DFT results

Crystal & Symmetry & Method & Result \\
\hline
Na₂MgSi & P6₃/mmc, hexagonal & r2SCAN shifted to the HSE06 gap & refractive index at 589 nm (across c) 4.03; refractive index at 589 nm (along c) 3.74 \\
Rh2In3 & P-3m1 & r²SCAN & states at the Fermi level per eV per atom of its element (Rh 4d) 0.78; states at the Fermi level per eV per atom of its element (In 5s) 0.060; states at the Fermi level per eV per atom of its element (In 5p) 0.43 \\